[DFT-PBE] LaPd2H7 (space group P4/mmm): cell volume per atom = 10.0 Å³/atom
[rev-vdW-DF2] Sn3F8 (space group P21/c): cell volume per atom = 15.9 Å³/atom
[optB88-vdW] Ta2ReSe6 (space group Cm): cell volume per atom = 21.8 Å³/atom
[DFT-HSE06] Cd2InAlS4 (space group I-42m): cell volume per atom = 25.3 Å³/atom